First-principles data

Formula  Symmetry  Method  Result
CrMn$_{2}$FeN  P4/mmm  r²SCAN  formation energy -0.2 eV/atom
Ag2PbPdBr8  P2/m  r2SCAN+rVV10  real dielectric function ε$_{1}$(633 nm) 0.55; absorptive part ε$_{2}$ of the complex permittivity for 633 nm light 5.3
PbCrSeO$_{6}$  C2  r²SCAN  selenium 4p occupation number per atom 1.4; occupied Se 4p band centre relative to the VBM -7.14 eV; oxygen 2p occupation number per atom 4.8; occupied O 2p band centre relative to the VBM -3.56 eV
Sr2GaSn  Amm2  r²SCAN  formation energy -0.7 eV/atom